Calculated properties

r²SCAN+U gives BaCo3(CO3)4 (R3) a separation of the two highest valence bands in the VBM spin channel of 0.00 eV.